crystal & symmetry & system & theory & calculated smallest direct gap [eV] \\
\hline
GaNbO4 & #216 & uniaxial [110] strain of -0.75% & r2SCAN & 5.624 \\